r2SCAN run on amorphous In-Zn oxide (In:Zn = 1:3), O atom (bonded to 3 In and 1 Zn; 2.74 Å from the defect) at an O vacancy holding two H (charge 0; as two H on metals; the missing O was bonded to 1 In and 3 Zn; nearest metals Zn at 2.1 Å, Zn at 2.1 Å, Zn at 2.3 Å, In at 2.3 Å and Zn at 3.2 Å) (remark: such values missed their lab check; a learned potential made the glass) finished: oxygen-17 quadrupolar coupling C_Q = 2.68 MHz, ηQ = 0.59
r2SCAN run on amorphous indium gallium zinc oxide with an atomic ratio of In:Ga:Zn = 1:1:2, O atom (bonded to 1 In and 3 Zn; 3.20 Å from the defect) at interstitial H (charge -1; as a hydroxyl; nearest metals Zn at 2.3 Å, Zn at 2.3 Å, Ga at 2.5 Å, Ga at 2.8 Å and In at 3.0 Å) (remark: such values missed their lab check; a learned potential made the glass; metals trap two of the electrons, and in HSE06 such forms are almost never as stable as charge +1) finished: oxygen-17 quadrupolar coupling C_Q = -1.67 MHz, ηQ = 0.81
HSE06 on r²SCAN geometries run on amorphous GaZnO_x (Ga/Zn = 1/1), O atom (bonded to 1 Ga and 2 Zn; 2.88 Å from the defect) at an O vacancy holding two H (charge 0; as two H on metals; the missing O was bonded to 2 Ga and 2 Zn; nearest metals Ga at 1.9 Å, Zn at 2.3 Å, Zn at 2.7 Å, Zn at 3.0 Å and Ga at 3.0 Å) (remark: such values missed their lab check; a learned potential made the glass) finished: oxygen-17 quadrupolar coupling C_Q = 4.62 MHz
HSE06 on r²SCAN geometries run on amorphous indium gallium zinc oxide with an atomic ratio of In:Ga:Zn = 4:2:3, O atom (bonded to 3 In and 1 Zn; 3.08 Å from the defect) at an O vacancy (charge 0; the missing O was bonded to 4 In; nearest metals In at 2.2 Å, In at 2.2 Å, In at 2.4 Å, In at 2.4 Å and In at 3.1 Å) (remark: such values missed their lab check; a learned potential made the glass; the sign means little, as η is near 1) finished: oxygen-17 quadrupolar coupling C_Q = -1.88 MHz
HSE06 on r²SCAN geometries run on a-InGaZnO4 obtained at a quenching rate of 270 K ps⁻¹, O atom (bonded to 3 In and 1 Ga; 2.96 Å from the defect) at interstitial H (charge -1; as H on metal; nearest metals Zn at 1.7 Å, In at 1.8 Å, Ga at 3.0 Å, Zn at 3.0 Å and Ga at 3.5 Å) (remark: such values missed their lab check; a learned potential made the glass; usually not the lowest form at this charge) finished: oxygen-17 quadrupolar coupling C_Q = -2.53 MHz
r2SCAN run on amorphous indium gallium zinc oxide with an atomic ratio of In:Ga:Zn = 2:1:1, O atom (bonded to 3 In and 1 Ga; 2.62 Å from the defect) at an O vacancy (charge +2; the missing O was bonded to 4 In; nearest metals In at 2.1 Å, In at 2.2 Å, In at 2.6 Å, In at 2.9 Å and In at 3.5 Å) (remark: such values missed their lab check; a learned potential made the glass) finished: oxygen-17 quadrupolar coupling C_Q = -2.15 MHz, ηQ = 0.76
r²SCAN with semicore states run on amorphous In-Ga oxide (In:Ga = 3:1), O atom (bonded to 2 In and 1 Ga at 1.91 to 2.15 Å), defect-free, quenched sample 1 (remark: such values missed their lab check; a learned potential made the glass) finished: oxygen-17 quadrupolar coupling C_Q = -4.25 MHz
r2SCAN run on amorphous indium gallium zinc oxide with an atomic ratio of In:Ga:Zn = 2:1:2, O atom (bonded to 1 In, 1 Ga and 2 Zn; 3.92 Å from the defect) at interstitial H (charge -1; as a hydroxyl; nearest metals Zn at 2.6 Å, In at 2.7 Å, In at 2.7 Å, Zn at 2.9 Å and In at 2.9 Å) (remark: such values missed their lab check; a learned potential made the glass; it may ionize in a larger cell; metals trap two of the electrons, and in HSE06 such forms are almost never as stable as charge +1) finished: oxygen-17 quadrupolar coupling C_Q = -2.22 MHz, ηQ = 0.66
r2SCAN run on amorphous GaZnO_x (Ga/Zn = 1/2), O atom (bonded to 1 Ga and 2 Zn; 3.43 Å from the defect) at an O vacancy holding two H (charge +2; as one H on metal and a hydroxyl; the missing O was bonded to 1 Ga and 3 Zn; nearest metals Ga at 1.9 Å, Zn at 1.9 Å, Zn at 2.1 Å, Zn at 2.8 Å and Zn at 3.3 Å) (remark: such values missed their lab check; a learned potential made the glass; the sign means little, as η is near 1) finished: oxygen-17 quadrupolar coupling C_Q = -4.33 MHz, ηQ = 0.92
LAK on r²SCAN geometries run on amorphous indium gallium zinc oxide with an atomic ratio of In:Ga:Zn = 10:1:1, O atom (bonded to 3 In at 2.12 to 2.15 Å), melt-quench model no. 4, without defects (remark: such values missed their lab check; a learned potential made the glass) finished: oxygen-17 quadrupolar coupling C_Q = 4.74 MHz
r2SCAN run on amorphous indium gallium zinc oxide with an atomic ratio of In:Ga:Zn = 2:2:1, O atom (bonded to 2 In and 1 Zn at 1.91 to 2.14 Å), melt-quench model no. 7, without defects (remark: such values missed their lab check; a learned potential made the glass) finished: oxygen-17 quadrupolar coupling C_Q = 3.08 MHz, ηQ = 0.52
HSE06 on r²SCAN geometries run on amorphous Ga2O3, O atom (bonded to 3 Ga; 2.96 Å from the defect) at an O vacancy (charge 0; the missing O was bonded to 3 Ga; nearest metals Ga at 1.5 Å, Ga at 1.7 Å, Ga at 2.0 Å, Ga at 2.8 Å and Ga at 3.1 Å) (remark: such values missed their lab check; a learned potential made the glass) finished: oxygen-17 quadrupolar coupling C_Q = 5.33 MHz
r2SCAN run on amorphous InGaO_x (In/Ga = 2/1), O atom (bonded to 2 In and 1 Ga; 2.91 Å from the defect) at an O vacancy holding two H (charge +2; as one H on metal and a hydroxyl; the missing O was bonded to 3 In and 1 Ga; nearest metals In at 2.1 Å, Ga at 2.1 Å, In at 2.4 Å, In at 2.6 Å and In at 3.3 Å) (remark: such values missed their lab check; a learned potential made the glass) finished: oxygen-17 quadrupolar coupling C_Q = 5.47 MHz, ηQ = 0.51
HSE06 on r²SCAN geometries run on amorphous indium gallium zinc oxide with an atomic ratio of In:Ga:Zn = 5:1:6, O atom (bonded to 2 In and 1 Zn; to 2 In, 1 Ga and 1 Zn without the defect; 2.67 Å from the defect) at an O vacancy holding one H (charge -1; as H on metal; the missing O was bonded to 1 In, 1 Ga and 2 Zn; nearest metals Zn at 2.0 Å, In at 2.1 Å, Zn at 2.3 Å, Ga at 2.4 Å and Zn at 2.9 Å) (remark: such values missed their lab check; a learned potential made the glass; it may ionize in a larger cell; metals trap two of the electrons, and in HSE06 such forms are almost never as stable as charge +1) finished: oxygen-17 quadrupolar coupling C_Q = 5.60 MHz
HSE06 on r²SCAN geometries run on amorphous InGaO_x (In/Ga = 1/1), O atom (bonded to 1 In and 2 Ga; 3.74 Å from the defect) at interstitial H (charge -1; as a hydroxyl; nearest metals Ga at 2.5 Å, Ga at 2.5 Å, Ga at 2.5 Å, In at 2.5 Å and Ga at 3.1 Å) (remark: such values missed their lab check; a learned potential made the glass; metals trap two of the electrons, and in HSE06 such forms are almost never as stable as charge +1; includes a lasting rearrangement of the glass) finished: oxygen-17 quadrupolar coupling C_Q = 6.22 MHz
HSE06 on r²SCAN geometries run on amorphous Ga-Zn oxide (Ga:Zn = 5:1), O atom (bonded to 2 Ga and 1 Zn; to 3 Ga and 1 Zn without the defect; 1.41 Å from the defect) at interstitial H (charge +1; as a hydroxyl; nearest metals Ga at 2.3 Å, Ga at 2.4 Å, Zn at 2.4 Å, Ga at 2.7 Å and Ga at 2.8 Å) (remark: such values missed their lab check; a learned potential made the glass) finished: oxygen-17 quadrupolar coupling C_Q = 2.48 MHz